Simulation summary

CuAg2C3N3Se3 (Cm) by BLYP+U+D3(BJ) → reciprocal of the direction-averaged inverse hole effective mass 0.531 mₑ
trigonal In2AlN3 (P-3m1, no. 164) by PET-OMat-S (machine-learned potential) → average volume per atom 11.5 Å3/atom
monoclinic CsKIn2O2 (Cm, no. 8), [001], [010] shear strain component = +2.4% by PET-OMat-S (machine-learned potential) → energy relative to the unstrained structure 0.668 meV/atom, τ_shear 0.325 GPa
trigonal LiRuF6 (P312, no. 149), biaxial ε_∥ = +2.4%, (0001) plane by r2SCAN → maximum atom-resolved spin moment 1.834 μ_B, energy relative to the unstrained structure 2.638 meV/atom, mean biaxial stress (tension positive) 1.430 GPa
tetragonal Cd2GeSiP4 (I-4, no. 82), at 3 gigapascals by r2SCAN → average volume per atom 21.1 Å3/atom
triclinic ordered CaBr0.5Cl3.5 (P1, no. 1) by r2SCAN → calculated density 2.478 g/cm3, mean NN distance 2.487 Å, unit-cell edge length a 5.269 Å, b 7.622 Å, unit cell dimension c 7.745 Å, ⟨d_NN⟩ for Cl 2.410 Å
cubic LaZr3N4 (Pm-3m, no. 221) by LDA → average DOS within approximately ±0.2 eV of the Fermi level 0.332 states/eV per atom
CuAu-ordered CuInS2 (P-4m2), +3% biaxial strain in the (110) plane by r2SCAN → energy relative to the unstrained structure 8.091 meV/atom, mean biaxial stress (tension positive) 2.001 GPa